| crystal | system | functional | remark | net growth per cycle of ruthenium at a deposition temperature of 300 °C [atoms/nm²] |
|---|---|---|---|---|
| thermal ALD of Ru on Ru(0001) from Ru(CH2CHCHCH2)(CO)3, then N2O | doses: 10 Pa for 2 s then 100 Pa for 10 s, with 5 s purges | a mean-field microkinetic model on optB88-vdW//rev-vdW-DF2 (worse than guessing on published processes) | this model missed its lab check; the precursor already loosens a ligand as it lands; the model has no sink for the precursor's carbon, so any that stays limits growth; self-limited growth, with solid C favoured | 2.8 |